Calculated properties

Q: What does a fit to the RPA's screening (on r²SCAN's bands) give for sinhalite (AlMgBO₄)?
A: The reciprocal screening length is 1.50 Å⁻¹.

Q: What does a fit to the RPA's screening (on r²SCAN's bands) give for InBi₃S₆ (P2₁/m, No. 11)?
A: The reciprocal screening length is 1.21 Å⁻¹.

Q: What does a fit to the RPA's screening (on r²SCAN's bands) give for Sc₂Ba₂O₅ (Ima2, No. 46)?
A: The reciprocal screening length is 1.37 Å⁻¹.

Task: estimate the a fit to the RPA's screening (on r²SCAN's bands) result for Pb6(BAs4O16)(AsO4) (P-4).
Answer: reciprocal screening length 1.27 Å⁻¹